According to DFT (PBEsol), In4Ga2P3As3 (space group P3m1) has a bulk modulus B_0 of 64 GPa.
At the SevenNet-0 (machine-learned potential) level, HfMn2P2 (space group I4/mmm) shows a bulk modulus B_0 of 178 GPa.
At the MACE-MPA-0 (machine-learned potential) level, PbIn2O4 (space group Fd-3m) shows a bulk modulus B_0 of 105 GPa.
At the PET-OMat-S (machine-learned potential) level, Pd4Ge (space group P-1) shows a bulk modulus B_0 of 148 GPa.
At the DFT (r2SCAN) level, Rb3ClBr2 (space group P-3m1) (in the Cs3ClBr2 lattice) shows a bulk modulus B_0 of 6 GPa.
According to DFT (r2SCAN), Zr2CrAg (space group P4/mmm) has a bulk modulus B_0 of 118 GPa.
According to PET-OMat-S (machine-learned potential), NbWMo6 (space group P4/mmm) has a bulk modulus B_0 of 245 GPa.
According to PET-OMat-S (machine-learned potential), Ca2Rh3Pt (space group R-3m) has a bulk modulus B_0 of 128 GPa.
According to PET-OMAD-S (machine-learned potential), MgAl2P2 (space group P63/mmc) has a bulk modulus B_0 of 71 GPa.
According to DFT (r2SCAN), Pb3Nb2TiO9 (space group P-3m1) has a bulk modulus B_0 of 188 GPa.
According to DFT (PBEsol), TiCo3 (space group Pm-3m) (on the lattice of ZrCo3) has a bulk modulus B_0 of 129 GPa.
According to MACE-MPA-0 (machine-learned potential), Hf2ZrNi4As4 (space group I-42m) has a bulk modulus B_0 of 132 GPa.
At the PET-OMAD-S (machine-learned potential) level, YZnGa (space group Imm2) shows a bulk modulus B_0 of 75 GPa.
According to SevenNet-l3i5+D3(BJ) (machine-learned potential), BaAgNaSe2 (space group Cmme) (in the BaAgCuSe2 lattice) has a bulk modulus B_0 of 63 GPa.
According to PET-MAD-S 1.6 (machine-learned potential), ordered Hg0.125Zn0.875S0.875Se0.125 (space group P3m1) has a bulk modulus B_0 of 70 GPa.
According to SevenNet-l3i5 (machine-learned potential), Mn5B2 (space group C2/c) has a bulk modulus B_0 of 261 GPa.
At the r2SCAN+rVV10 level, SnBrI (space group Pnma) (in the SnClI lattice) shows a bulk modulus B_0 of 25 GPa.
According to PET-OMat-S (machine-learned potential), Mn3FePt4 (space group P4/mmm) (remark: not the ground state) has a bulk modulus B_0 of 165 GPa.
According to PET-OMat-S (machine-learned potential), Ca4Ir2RuPtN4 (space group Fmmm) has a bulk modulus B_0 of 102 GPa.
According to DFT (PBEsol), Sr6Ga2O (space group Fm-3m) has a bulk modulus B_0 of 28 GPa.
According to PET-OMat-S (machine-learned potential), Mo2FePt9 (space group P4/mmm) has a bulk modulus B_0 of 227 GPa.
At the Stillinger-Weber (force field) level, ordered Hg0.5Zn0.5Se0.75Te0.25 (space group C2) shows a bulk modulus B_0 of 59 GPa.
According to PET-OMat-S (machine-learned potential), Y2PdAg (space group Fm-3m) has a bulk modulus B_0 of 76 GPa.
According to DFT (r2SCAN), Sr2AgTl (space group P21/m) has a bulk modulus B_0 of 28 GPa.
At the SevenNet-l3i5 (machine-learned potential) level, FeMnSe3 (space group Cmc21) shows a bulk modulus B_0 of 90 GPa.
At the DFT (r2SCAN) level, GdCoGe3 (space group Cmmm) shows a bulk modulus B_0 of 106 GPa.
At the SevenNet-l3i5 (machine-learned potential) level, Zn2In2N2SO (space group Pm) shows a bulk modulus B_0 of 97 GPa.
At the MACE-MPA-0 (machine-learned potential) level, NiCu4 (space group P42/m) shows a bulk modulus B_0 of 140 GPa.
According to hybrid DFT (HSE06), Sr2AuSn (space group Amm2) (in the Sr2AuAl lattice) has a bulk modulus B_0 of 39 GPa.
According to DFT (r2SCAN), VRuCoAl (space group P4mm) has a bulk modulus B_0 of 214 GPa.
At the DFT (PBEsol) level, Ba2Lu2O5 (space group P4/mmm) shows a bulk modulus B_0 of 105 GPa.
At the EAM (force field) level, CoNi5 (space group Amm2) shows a bulk modulus B_0 of 163 GPa.